Computed values

* β-GaSe (P63/mmc), Cd substituting for Ga, 1 in 16: hybrid DFT (HSE06) (remark: doubtful) total magnetic moment per cell 0.500 Bohr magnetons, maximum local spin moment 0.078 Bohr magnetons
* NiPtSi (No. 119), (100) slab, 7.8-Å-thick slab: DFT (r2SCAN) DOS near EF (about ±0.2 eV) 0.482 states/eV per atom
* BaMo6S8 (R-3): BLYP (remark: doubtful: the average over energy may be far from the value at the Fermi level itself, and can even change the other way) DOS near EF (about ±0.4 eV) 0.484 states/eV per atom
* RhGe (Pnma), (001) surface, 9.7 Å film: DFT (PBE) avg. NN distance rNN 2.468 Å, separation of the film's two opposite outermost atomic planes 8.483 Å, shortest interatomic distance 2.457 Å
* InC (No. 194), (0001) slab, 10.0-Å-thick slab: DFT (PBEsol) calculated band-gap energy 0.00 eV
* GeSi4C (No. 156), (11-20) slab, 3.6-Å-thick slab: DFT (r2SCAN) (remark: doubtful: it includes the strain energy of another functional's geometry) specific surface energy 0.93 J/m²
* Ni2CoFeV12 (No. 202): LAK DOS near EF (about ±0.4 eV) 0.867 states/eV per atom
* ScS, (001) slab, roughly 8 Å in thickness, outermost Sc sites occupied by Y: DFT (PBEsol) (remark: doubtful) DOS near EF (about ±0.2 eV) 0.321 states/eV per atom
* GaSc5N6 (P-6m2), neutral N vacancy (site 4 of 4), 36-atom cell: DFT (r2SCAN) calculated widest band gap in the vicinity of the Fermi level 0.725 eV, calculated E_LUMO − E_HOMO 0.000 eV
* AlP (No. 166), (0001) slab, 6.6-Å-thick slab: DFT (PBE) EA 3.44 eV
* MgCdTe2 (R3m), neutral Te vacancy (next to 3 Cd and 1 Mg), 28-atom cell: DFT (PBE) calculated widest band gap in the vicinity of the Fermi level 1.390 eV, calculated E_LUMO − E_HOMO 1.390 eV
* Cu5Pt (No. 164), (10-10) slab, 6.8-Å-thick slab: SevenNet-l3i5 (machine-learned potential) specific surface energy 1.57 J/m²